Q: What does r²SCAN give for Al₂InSc₃N₆ (space group C2, monoclinic)?
A: The electron band mass is 0.49 m₀.

Q: What does TASK give for hexagonal GaP (under uniaxial strain of +1% in the [11̄00] direction) (remark: doubtful)?
A: The electron band mass is 0.32 m₀.
Experimentally, unstrained GaP (zincblende, F-43m) has an electron mass of 0.34 m_e.

Q: What does r²SCAN give for Rh₂CoO₄ (space group Fd3̄m, cubic) (biaxially strained by +1% in the (001) plane)?
A: The electron band mass is 0.55 m₀.

Task: estimate the PBE+D3(BJ) result for GaAl3N4 (space group Pm) (-3% uniaxial strain along [100], other dimensions held).
Answer: electron band mass 0.29 m₀

Q: What does r²SCAN give for ZrHfSrBaO₆ (space group P2/m, monoclinic) (pressurized to 4 GPa)?
A: The electron band mass is 0.52 m₀.

Task: estimate the PBEsol result for 15R-ZnS (shear strain of +2.25% between the [112̄0] and [11̄00] directions).
Answer: electron band mass 0.17 m₀
In the lab, unstrained ZnS (hexagonal (C6v)) shows an electron mass of 0.28 m_e (single crystal).

Q: What does PBEsol give for RePb₂LiO₆ (space group Fm3̄m, cubic)?
A: The electron band mass is 0.69 m₀.

Task: estimate the MS2 result for ordered ZnS₀.₅Se₀.₅ (space group P3m1, trigonal) (biaxially strained by -3% in the (0001) plane).
Answer: electron band mass 0.16 m₀

Task: estimate the PBEsol result for HgPtO₂ (space group P2₁/c, monoclinic).
Answer: electron band mass 1.36 m₀

Task: estimate the SCAN result for Rb2SnF6 (space group P-3m1).
Answer: electron band mass 0.70 m₀

Q: What does optB88-vdW give for monoclinic HfO₂ (space group P2₁/c, monoclinic) (under uniaxial strain of -1% in the [001] direction)?
A: The electron band mass is 1.24 m₀.

Q: What does r²SCAN give for WNiPb₂O₆ (space group Fm3̄m, cubic)?
A: The electron band mass is 2.19 m₀.

Task: estimate the PBE+D3(BJ) result for ordered WS₁.₂₅Te₀.₇₅ (space group Pm, monoclinic) (pressurized to 2 GPa) (remark: doubtful: the gap is so narrow that the bands may be inverted).
Answer: electron band mass 0.43 m₀

Task: estimate the RPBE+D3 result for rock-salt RbF (space group Fm-3m) (-3% biaxial strain in the (110) plane, other dimensions held).
Answer: electron band mass 0.50 m₀

Q: What does PBE give for ordered Sn₀.₅Ge₀.₅N (space group Ima2, orthorhombic)?
A: The electron band mass is 0.28 m₀.

Task: estimate the PBEsol result for AlIn₂Sc₂N₅ (space group R3m, rhombohedral).
Answer: electron band mass 0.40 m₀